Calculated properties

Within PET-OMAD-S (machine-learned potential), triclinic La8CuSn2 in P-1 is found to have a shear modulus (VRH average) of 17.17 GPa, a polycrystalline Young's modulus (Hill) of 45.69 GPa, a Poisson's ratio from the Hill-averaged bulk and shear moduli of 0.330, a speed of sound (longitudinal, polycrystalline) of 3.066 km s⁻¹, a polycrystalline shear wave velocity of 1.544 km s⁻¹ and a Debye temperature from elastic constants of 166.6 K.

the trigonal VMoC (11-20) surface in P3m1 (4.4 Å thick film) was studied in HSE06, where its calculated E_gap equals 0.00 eV. When bulk VMoC (hexagonal) is measured, the band gap is 0 eV (a metal, no gap).

Within HISS, the (100) surface of Al3PAs2 in C2 (5.9 Å film) is found to have a calculated E_gap of 1.12 eV.

Cl substituting for S (site 6 of 6) in Mo3ReS6Te2 in P1 (1 in 12) was studied in vdW-DF-cx (remark: doubtful: it includes the strain energy of another functional's geometry), where its substitution energy equals 0.71 eV.